Simulation summary

Calculations on the gas-phase reaction Ta(NtBu)(OiPr)3 → Ta(NtBu)H(OiPr)2 + Me2CO with transition-state theory on ωB97M-V//PBE0-D3(BJ) (remark: not checked against measurements; the saddle lies below the separated products) yield a log10 of the high-pressure rate constant in s⁻¹ (200 °C) of -7.5, a log10 of the high-pressure rate constant in s⁻¹ (300 °C) of -3.7 and a log10 of the high-pressure rate constant in s⁻¹ (400 °C) of -1.0. With transition-state theory on ωB97M-V//PBE0-D3(BJ), we obtain for the gas-phase reaction InCl2(NHEt) → InHCl2 + HN=CHMe (remark: not checked against measurements) a log10 of the high-pressure rate constant in s⁻¹ (200 °C) of -3.5, a log10 of the high-pressure rate constant in s⁻¹ (300 °C) of -0.6 and a log10 of the high-pressure rate constant in s⁻¹ (400 °C) of 1.5. Calculations on the gas-phase reaction LaEt3 → LaHEt2 + C2H4 with transition-state theory on PBE0-D3(BJ) (remark: not checked against measurements; the saddle lies below the separated products) yield a log10 of the high-pressure rate constant in s⁻¹ (200 °C) of 3.2, a log10 of the high-pressure rate constant in s⁻¹ (300 °C) of 5.0 and a log10 of the high-pressure rate constant in s⁻¹ (400 °C) of 6.3. With transition-state theory on ωB97M-V//PBE0-D3(BJ), we obtain for the gas-phase reaction AlH2(tBu) → AlH + isobutane (remark: not checked against measurements) a log10 of the high-pressure rate constant in s⁻¹ (200 °C) of -14.2, a log10 of the high-pressure rate constant in s⁻¹ (300 °C) of -9.4 and a log10 of the high-pressure rate constant in s⁻¹ (400 °C) of -6.1. Calculations on the gas-phase reaction GeH3(NMe2) → GeH4 + MeN=CH2 with transition-state theory on r2SCAN-D4//PBE0-D3(BJ) (remark: not checked against measurements) yield a log10 of the high-pressure rate constant in s⁻¹ (200 °C) of -21.0, a log10 of the high-pressure rate constant in s⁻¹ (300 °C) of -15.0 and a log10 of the high-pressure rate constant in s⁻¹ (400 °C) of -10.8. Calculations on the gas-phase reaction SiH3(NiPr2) → SiH3(NHiPr) + propene with transition-state theory on ωB97M-V//PBE0-D3(BJ) (remark: not checked against measurements) yield a log10 of the high-pressure rate constant in s⁻¹ (200 °C) of -18.6, a log10 of the high-pressure rate constant in s⁻¹ (300 °C) of -13.0 and a log10 of the high-pressure rate constant in s⁻¹ (400 °C) of -9.0. Calculations on the gas-phase reaction GeCl3(NEt2) → GeHCl3 + EtN=CHMe with transition-state theory on r2SCAN-D4//PBE0-D3(BJ) (remark: not checked against measurements) yield a log10 of the high-pressure rate constant in s⁻¹ (200 °C) of -14.9, a log10 of the high-pressure rate constant in s⁻¹ (300 °C) of -10.0 and a log10 of the high-pressure rate constant in s⁻¹ (400 °C) of -6.5. With transition-state theory on PBE0-D3(BJ), we obtain for the gas-phase reaction Ta(NtBu)(OiPr)3 → Ta(NtBu)(OH)(OiPr)2 + propene (remark: not checked against measurements) a log10 of the high-pressure rate constant in s⁻¹ (200 °C) of -13.5, a log10 of the high-pressure rate constant in s⁻¹ (300 °C) of -8.6 and a log10 of the high-pressure rate constant in s⁻¹ (400 °C) of -5.2. Calculations on the gas-phase reaction SnMe3(nBu) → SnHMe3 + C4H8 (C4H8: 1-butene) with transition-state theory on CCSD(T)//PBE0-D3(BJ) (remark: not checked against measurements) yield a log10 of the high-pressure rate constant in s⁻¹ (200 °C) of -22.1, a log10 of the high-pressure rate constant in s⁻¹ (300 °C) of -15.9 and a log10 of the high-pressure rate constant in s⁻¹ (400 °C) of -11.5. With transition-state theory on r2SCAN-D4//PBE0-D3(BJ), we obtain for the gas-phase reaction WO2HBr → WO2 + HBr (remark: not checked against measurements; the saddle lies below the separated products) a log10 of the high-pressure rate constant in s⁻¹ (200 °C) of -25.5, a log10 of the high-pressure rate constant in s⁻¹ (300 °C) of -18.2 and a log10 of the high-pressure rate constant in s⁻¹ (400 °C) of -13.0. Calculations on the gas-phase reaction B(OMe)3 → BH(OMe)2 + HCHO with transition-state theory on ωB97M(2)//PBE0-D3(BJ) (remark: not checked against measurements) yield a log10 of the high-pressure rate constant in s⁻¹ (200 °C) of -21.5, a log10 of the high-pressure rate constant in s⁻¹ (300 °C) of -15.3 and a log10 of the high-pressure rate constant in s⁻¹ (400 °C) of -10.9. Calculations on the gas-phase reaction ZnCl(NEtMe) → ZnHCl + MeN=CHMe with transition-state theory on CCSD(T)//PBE0-D3(BJ) (remark: not checked against measurements) yield a log10 of the high-pressure rate constant in s⁻¹ (200 °C) of -5.7, a log10 of the high-pressure rate constant in s⁻¹ (300 °C) of -2.4 and a log10 of the high-pressure rate constant in s⁻¹ (400 °C) of 0.0. Calculations on the gas-phase reaction GeMe3(StBu) → GeMe3(SH) + Me2C=CH2 with transition-state theory on ωB97M(2)//PBE0-D3(BJ) (remark: not checked against measurements) yield a log10 of the high-pressure rate constant in s⁻¹ (200 °C) of -13.2, a log10 of the high-pressure rate constant in s⁻¹ (300 °C) of -8.5 and a log10 of the high-pressure rate constant in s⁻¹ (400 °C) of -5.1. With transition-state theory on ωB97M-V//PBE0-D3(BJ), we obtain for the gas-phase reaction Ti(NMe2)3(NiPr2) → Ti(NHiPr)(NMe2)3 + propene (remark: not checked against measurements) a log10 of the high-pressure rate constant in s⁻¹ (200 °C) of -18.4, a log10 of the high-pressure rate constant in s⁻¹ (300 °C) of -12.8 and a log10 of the high-pressure rate constant in s⁻¹ (400 °C) of -9.0. With transition-state theory on ωB97M-V//PBE0-D3(BJ), we obtain for the gas-phase reaction S(OEt)2 → SH(OEt) + MeCHO (remark: not checked against measurements) a log10 of the high-pressure rate constant in s⁻¹ (200 °C) of -12.4, a log10 of the high-pressure rate constant in s⁻¹ (300 °C) of -7.8 and a log10 of the high-pressure rate constant in s⁻¹ (400 °C) of -4.7. Calculations on the gas-phase reaction ZnMe(NHiPr) → ZnMe(NH2) + propene with transition-state theory on ωB97M-V//PBE0-D3(BJ) (remark: not checked against measurements) yield a log10 of the high-pressure rate constant in s⁻¹ (200 °C) of -16.9, a log10 of the high-pressure rate constant in s⁻¹ (300 °C) of -11.7 and a log10 of the high-pressure rate constant in s⁻¹ (400 °C) of -8.1.